Calculated properties

Compound, Symmetry, Case, Theory, Remark, Result
the (-111) surface of monoclinic (P21/c) HfO2, -, "with water at a chemical potential of -1.0 eV from a free molecule's energy at 0 K, lowest termination found", r2SCAN+rVV10, this method missed its lab check, surface energy 1.03 J/m²
Cl on O's site in amorphous In-Zn oxide (In:Zn = 1:3), -, "charge +1, as a chloride ion, with Cl bonded to In at 2.49 Å, In at 2.59 Å, Zn at 2.63 Å", r²SCAN, a learned potential made the glass, "highest local vibrational mode frequency of the defect (harmonic, frozen host) 283 cm⁻¹; q_Bader of that Cl -0.63 e"
InGaZnO4 quenched into the amorphous state at 3 K ps⁻¹, -, "Zn atom (bonded to 4 O; 2.42 Å from the defect) (the higher in coupling of 2 such) at interstitial H (charge +1; as a hydroxyl; nearest metals In at 2.3 Å, Zn at 2.4 Å, Zn at 2.4 Å, Ga at 2.7 Å and In at 2.8 Å)", HSE06 on r2SCAN geometries, such values missed their lab check; a learned potential made the glass; includes a lasting rearrangement of the glass, ⁶⁷Zn quadrupole coupling constant (C_Q) 20.4 MHz
NiAl, Pm-3m, "free-standing 1.49 nm diameter [111] nanowire, 74 atoms per repeat, as Al37Ni37", r²SCAN, not checked against measurements, per-atom excess energy E_exc vs. bulk (0 K) 0.396 eV per atom; excess energy per unit nominal surface area at 0 K 2.02 J m⁻²
"2×1-reconstructed Si(001), otherwise H-terminated", -, "reaction SiH3CH3(g) → SiH3* + CH3* (dissociative adsorption) at neighbouring atoms of two dimers in one row (bare Si and bare Si), periodic surface cell, 2.36 nm²", HSE06-D3(BJ)//r2SCAN+rVV10, r2SCAN+rVV10 missed its lab check on barriers, activation barrier from the adsorbed state 0.96 eV; relative energy of the transition state (zero = separated reactants) 0.52 eV; ΔE‡_rev 3.18 eV; max(E_j − E_i) over all states i and later states j of the reaction path 0.96 eV
CoCp(CO)2 adsorbed on α-cristobalite SiO2(101) with 2.4 OSiMe3 and 2.4 OH per nm², -, "non-dissociative adsorption, θ = 0.61 nm⁻²", HSE06-D3//r2SCAN+rVV10, not checked against measurements; one of several forms of this termination, E_ads (negative for stable adsorption) -0.60 eV
amorphous In-Ga-Zn oxide (In:Ga:Zn = 2:2:1), -, "Ga atom (bonded to 5 O at 1.85 to 2.03 Å), defect-free, quenched sample 7", r2SCAN with semicore states, such values missed their lab check; a learned potential made the glass, ⁷¹Ga quadrupole coupling constant (C_Q) 15.3 MHz
amorphous Si3N4 with 4.3 NH2 and 4.3 NH per nm², -, "MoO2Cl2 adsorbed on a full inhibitor layer of methanesulfonic acid (bound by MeSO3H + NH2* → CH3SO3* + NH3; 3.4 per nm²), 1.16 nm² cell, gas at 10 Pa", transition-state theory on r2SCAN+rVV10, not checked against measurements; one patch of a glass that a learned potential made; the slab has a lower form; with estimated vibrations, "lg θ_eq for molecular adsorption at 400 °C, with no reactions considered -7.6"